First-principles data

r²SCAN predicts that Mn impurity at the fcc Cu Σ9 (114)[1-10] symmetric tilt GB (solute coverage of 0.92 nm⁻²) (remark: this method missed its lab check; a lower structure may exist) has a most negative segregation energy among the sites, from the most stable site in bulk Cu (negative = attractive) of -0.29 eV.